We ran r2SCAN+rVV10 on a top Co atom (originally bonded to 5 Cl) carrying 2 acac (the surface has 2 Cl fewer) on CoCl2(10-14) (1.49 nm² cell) and found that its Bader charge of the Co atom is 1.34 e, its total Bader charge of the ligands is -1.28 e, its outward displacement of the Co atom is 0.40 Å, its length of the Co atom's shortest bond to the surface is 2.41 Å and its number of the Co atom's remaining bonds to the surface is 3.